Calculated properties

Q: What does DFT (r2SCAN) give for monoclinic Ac1 As1 O3 in P21/m?
A: The electrons per atom (filled shells, As 4p) is 1.7, the band centre from the valence band top (filled shells, As 4p) is -4.01 eV, the electrons per atom (filled shells, O 2p) is 4.8 and the band centre from the valence band top (filled shells, O 2p) is -2.91 eV.

Q: What does DFT (r2SCAN) give for hexagonal F1 O12 Sc3 Se4 in P63?
A: The theoretical least direct gap is 4.66 eV.

Task: estimate the r2SCAN+U result for cubic Co2 F6 Hg2 S1 in Fd-3m.
Answer: mean Bader basin volume (Hg) 19.2 Å³, mean Bader basin volume (Co) 9.5 Å³, mean Bader basin volume (S) 19.8 Å³ and mean Bader basin volume (F) 13.5 Å³

Task: estimate the DFT (r2SCAN) result for monoclinic Ag1 Au2 Ca4 in Cm.
Answer: states at the Fermi level 0.56 per eV per atom